DFT results

[HSE06+rVV10 on r2SCAN+rVV10 geometries] isolated In atom on a suspended pristine 1H-WSe₂ monolayer (remark: not checked against measurements): energy barrier for passing through the monolayer from the landing site = 5.21 eV
[transition-state theory on rev-vdW-DF2//r2SCAN+rVV10] bare Ru(0001), reaction [C2H3O2]* + HfCl4 → Cl* + [C2H3O2]HfCl3* at a full inhibitor layer of acetic acid (bound by AcOH → C2H3O2* + ½ H2; 7.6 per nm²), less one molecule per cell,, 1.57 nm² cell, gas at 10 Pa (remark: not checked against measurements; a higher saddle may lie on the way; with estimated vibrations): Arrhenius parameter E_a for the rate constant from the adsorbed state at 250 °C = 0.59 eV, log10 of the forward rate constant from the adsorbed state (s⁻¹) at 250 °C = 7.5, log10(k_rev/s⁻¹) at 250 °C = 1.3, log10(forward TOF / s⁻¹) at 250 °C, without the back reaction = 1.3
[r2SCAN + a Boltzmann size-effect model] intermetallic MgAg₂In (Fm-3m), J ⟂ [1-10] within the (110) surface plane, single crystal, Fuchs-Sondheimer-type diffuse surfaces with p = 0 (remark: not checked against measurements; its bulk resistivity comes from a calculation that missed its lab check; the lattice has imaginary phonons at 295 K in one or more functionals): resistivity at 295 K for a film thickness of 5 nm = 14.5 μΩ-cm, resistivity at 295 K for a film thickness of 10 nm = 10.8 μΩ-cm, resistivity at 295 K for a film thickness of 20 nm = 8.69 μΩ-cm
[r2SCAN+rVV10] amorphous SiO2 with 4.1 OH per nm², tris(acetylacetonato)ruthenium adsorbed on a full inhibitor layer of acetic acid (bound by AcOH + OH* → C2H3O2* + H2O; 3.4 per nm²), less one molecule per cell,, 1.45 nm² cell (remark: not checked against measurements; crowded by its periodic images; one patch of a glass that a learned potential made; the slab has a lower form): adsorption energy of the intact molecule, negative when bound = -1.21 eV
[ωB97M-V//ωB97X-D3(BJ)] gas-phase ion-pair formation e⁻ + SiH2(NEtMe) → SiH2⁻ + NEtMe⁺ (rearranged) + e⁻ (remark: not checked against measurements): thermochemical onset at 0 K = 7.03 eV
[PBEsol + Boltzmann transport with a constant mean free path] Cu1 P1 Si1 Zr1 (P4/nmm), after r2SCAN structural relaxation (remark: the same calculation in r2SCAN missed its lab check; so anisotropic that a polycrystal's value can lie far from the mean): apparent carrier concentration from the magnitude of the mean Hall coefficient at 295 K = 0.792 ×10²² cm⁻³, Hall mobility at 295 K normalized to a 1 nm mean free path = 2.51 cm²/(V s)
[r2SCAN+rVV10] an N dangling bond (backed by two Ga and one Al) near the interface of Si3N4 on the polar faces of Al0.25Ga0.75N, 1.0 Å into the Al0.25Ga0.75N from interface 2, the N face, (000-1), of Al0.25Ga0.75N against Si3N4, total charge 0, reaction: N-H + H′2 → N-H′ + HH′ (remark: one path at one site in one model; an end point may not be fully relaxed; the path dips below its end; more than one step, with one saddle converged; not checked against measurements): reverse reaction barrier = 1.57 eV
[ωB97X-D3(BJ)] gaseous ScCl3(C2H4), name: trichloro(ethylene)scandium: Sc Hirshfeld charge = 0.51 e, Hirshfeld partial charge on each chlorine atom = -0.25 e, Hirshfeld partial charge on the coordinated ethylene = 0.24 e
[ωB97M-V/SMD//B3LYP-D4] aqueous cleavage of the Si-C bond of SiF-CH2 at a corner of the cage Si4(CH2)6, whose other corners bear H (a cluster model of SiC) by OH⁻, microsolvated by 3 extra waters, 1 mol/L etchant, associative route (remark: this method missed its lab check): relative electronic energy of the pre-reactive complex (separated reactants set to zero) = -25.3 kJ/mol, E_el(TS1, Si-O formation) − E_el(separated reactants) = 10.8 kJ/mol, ΔE_elec of the intermediate (adduct) vs. separated reactants = -18.3 kJ/mol, electronic energy of TS2 (Si-C bond cleavage and H transfer) relative to the separated reactants = 58.4 kJ/mol, relative electronic energy of the product complex (separated reactants set to zero) = -136.9 kJ/mol
[GGA-PBEsol] (-111) facet of monoclinic HfO₂ hydroxylated to 2.3 terminal and 2.3 bridging OH sites per nm², band of the bend of OH bonded to two Hf (the 3rd highest in wavenumber of 4 such; one mode per cell) at the reacting site before the step (O)2HfCl2* + H2O → (O)2HfCl(OH)* + HCl (earlier: HfCl4 binds at O-H and loses Cl as HCl, then the grafted group loses Cl as HCl to another O-H), 1.3 nm² surface cell (remark: not checked against measurements): IR band intensity per simulation cell (electric field along the surface normal) = 15 km/mol
[r2SCAN meta-GGA] hexagonal La2O3 (P-3m1), W on La's site: nearest-neighbor W-O distance (charge state -1) = 1.98 Å, displacement of W from the lattice site in charge state -1 = 1.05 Å, nearest-neighbor W-O distance (charge state -3) = 1.94 Å, displacement of W from the lattice site in charge state -3 = 0.61 Å
[r2SCAN meta-GGA] nickel palladium phosphide NiPdP (P-62m), after r2SCAN structural relaxation: ρλ along the a axis at constant λ = 12.7 ×10⁻¹⁶ Ω m², ρ₀λ product along c (constant mean free path approximation) = 11.7 ×10⁻¹⁶ Ω m², ρλ product (constant mean free path, from the direction-averaged conductivity) = 12.4 ×10⁻¹⁶ Ω m²